When CdI2-type zirconium diselenide is calculated with B3LYP (remark: it relaxed far from the starting structure), the highest phonon at Γ with LO-TO splitting is 255 cm⁻¹.

When pyrochlore neodymium zirconate is calculated with HSEsol, the highest phonon at Γ with LO-TO splitting is 774 cm⁻¹.